* B13N2 [R-3m, #166], at 8 GPa: r2SCAN a 5.428 Å, lattice parameter c 12.25 Å, theoretical density 2.686 g/cc, average nearest-neighbour interatomic distance 1.581 Å [measured: B13N2 (R-3m) at ambient pressure: a = 5.458, c = 12.253 Å (298 K, X-ray powder diffraction), density = 2.666 g/cm³]
* Ge5Si9 [R3m, #160], +0.75% strain applied along the [0001] axis: PBE hole effective mass mh* harmonically averaged over directions 0.151 m_0, strain energy 0.572 meV/atom, uniaxial tensile stress (negative in compression) 1.198 GPa
* vanadium molybdenum hydride (VMoH) [Cm, #8]: LDA enthalpy of formation -0.22 eV atom⁻¹
* FeCo2 intermetallic [C2/m, #12]: PBEsol enthalpy of formation 0.04 eV atom⁻¹
* hexagonal CrSi2, (0001) biaxial strain, ε = -0.75%: r2SCAN strain energy 1.963 meV/atom, average in-plane stress (tensile positive) -3.675 GPa
* CuAu-I-type MnPt, (001) biaxial strain, ε = +2%: PET-OMat-S (machine-learned potential) (remark: doubtful: it relaxed to a cell whose proportions differ from the given one's by over 8%) frequency of the highest optical mode at Γ in the computed cell 219.7 cm^-1, strain energy 4.190 meV/atom, average in-plane stress (tensile positive) 2.039 GPa
* Ni2Cu3 intermetallic [C2/m, #12], (001) biaxial strain, ε = -3%: r2SCAN strain energy 18.07 meV/atom, average in-plane stress (tensile positive) -8.861 GPa
* GeO2 [C2221], -1% biaxial strain in the (001) plane: PBEsol (remark: doubtful) hole effective mass mh* harmonically averaged over directions 4.275 m_0